formula & system & functional & theoretical energy band gap [eV] \\
\hline
Cl$_4$MnNi & two-dimensional structure, constrained to the CdNiCl$_4$ lattice & hybrid DFT (HSE06) & 3.71 \\